Computed values

free-standing (001) slab of polar orthorhombic (Pca21) HfO2 with 6 cation layers, polar axis c, 1×2 cell, with 2 × (OH⁻ added on the positive face and H⁺ added on the negative face), doped with 2 Nd for Hf and 1 O vacancy per 52 Å² cell, dopants in the middle layers; r2SCAN+rVV10 (remark: not checked against measurements; the doped film is only metastable); solution energy (taking up hexagonal Nd2O3 and giving off monoclinic HfO2): 0.033 eV per Nd